1. WTaTe4, 2D form: PET-OMAD-S (machine-learned potential) formation energy -0.2 eV/atom
2. CrSe2, sheet: DFT-PBE (remark: not the ground state) formation energy -0.4 eV/atom
3. monoclinic MoTa5C6 in C2/m: optB88-vdW formation energy -0.6 eV/atom
4. CuBiO2 in P4mm: DFT-r2SCAN formation energy -0.8 eV/atom
5. cubic Li4Br3Cl in Pm-3m: PBEsol+D3 formation energy -1.8 eV/atom
6. La2CuTiS6 in Fm-3m: DFT-r2SCAN formation energy -1.5 eV/atom
7. orthorhombic HfZr4O10 in Immm: SevenNet-l3i5 (machine-learned potential) formation energy -3.3 eV/atom
8. PbSiGe2 in R3m: DFT-PBE formation energy 0.2 eV/atom
9. rhombohedral Zn5Hg2S6Se in R3m: SevenNet-l3i5 (machine-learned potential) formation energy -0.6 eV/atom
10. HgZn3S4 in P3m1: DFT-PBEsol formation energy -0.6 eV/atom
11. trigonal Zn2MgS3 in P3m1: MACE-MPA-0 (machine-learned potential) formation energy -1.0 eV/atom
12. Al3P2As in Imm2: DFT-r2SCAN formation energy -0.7 eV/atom
13. orthorhombic Ge7Si3 in Imm2: PBE+SOC (remark: doubtful: it includes the strain energy of another functional's geometry) formation energy 0.0 eV/atom
14. rhombohedral ZrAl2PbO6 in R32: rev-vdW-DF2 (remark: doubtful: it includes the strain energy of another functional's geometry) formation energy -2.8 eV/atom
15. trigonal CuRhCs4C4 in P-3m1: DFT-PBE formation energy 0.1 eV/atom
16. CdZnSSe in Pmm2: MACE-MPA-0 (machine-learned potential) formation energy -0.7 eV/atom
17. hexagonal GaInBi2O6 in P-6m2: DFT-r2SCAN (remark: doubtful: it includes the strain energy of another functional's geometry) formation energy -1.6 eV/atom
18. monoclinic H2CdGeO4 in Pm: DFT-PBE (remark: doubtful: it includes the strain energy of another functional's geometry) formation energy -1.2 eV/atom
19. Ba2CoWO6 in Fm-3m: PBE+U formation energy -2.6 eV/atom
20. trigonal CoMg2F6 in P-31c: PBE+U formation energy -3.3 eV/atom
21. orthorhombic BiIn2Ni6Sb in Pmm2: PET-OMat-S (machine-learned potential) formation energy 0.0 eV/atom
22. trigonal Mo2TiN3 in P-3m1: RPBE (remark: doubtful: it includes the strain energy of another functional's geometry) formation energy -0.8 eV/atom
23. orthorhombic Tl4Cl3Br in Pmmm: DFT-PBE formation energy -1.1 eV/atom
24. orthorhombic Sn3TiO8 in Immm: DFT-PBE formation energy -2.0 eV/atom
25. Pb2ZrTiO6 in P4mm: DFT-PBE formation energy -2.4 eV/atom
26. tetragonal SnIn4Pd3 in P4mm: rev-vdW-DF2 (remark: doubtful: it includes the strain energy of another functional's geometry) formation energy -0.3 eV/atom
27. monoclinic MnPSe3 in C2: SCAN (remark: doubtful: it includes the strain energy of another functional's geometry) formation energy -0.3 eV/atom
28. monoclinic Nb2CoFeO8 in Cm: PBE+U formation energy -2.3 eV/atom
29. monoclinic Mg5S4Se in Cm: MACE-MPA-0 (machine-learned potential) formation energy -1.4 eV/atom
30. trigonal ZnHgS2 in P3m1: PET-OMat-S (machine-learned potential) formation energy -0.4 eV/atom
31. hexagonal ZnCuLi6 in P-6m2: DFT (LDA) formation energy 0.0 eV/atom
32. monoclinic ZnMgO2 in Cm, ordered Cm structure with 56% unlike-atom pairs: WC formation energy -2.1 eV/atom